DFT-LDA run on InFeO3 (R3c), NM calculation finished: lattice constant a = 5.164 Å, lattice constant c = 12.74 Å, density = 7.402 g/cm³, mean distance to the nearest neighbour = 1.930 Å
GGA-PBE run on MgTm4Fe (F-43m) finished: lattice constant a = 13.37 Å
GGA-PBE run on In2Ga3Al3N8 (Cm), +0.5% [001] uniaxial strain finished: lattice constant a = 21.95 Å, lattice constant b = 3.258 Å, lattice constant c = 5.726 Å, density = 5.301 g/cm³, mean distance to the nearest neighbour = 1.949 Å, shortest distance from In to its first shell of neighbours = 2.105 Å
GGA-PBEsol run on Ti5FeSn2 (Amm2), at 15 GPa finished: lattice constant a = 4.442 Å, lattice constant b = 5.910 Å, lattice constant c = 9.160 Å, density = 7.356 g/cm³, mean distance to the nearest neighbour = 2.598 Å, mean distance from the Ti site to its 12 nearest neighbours = 2.782 Å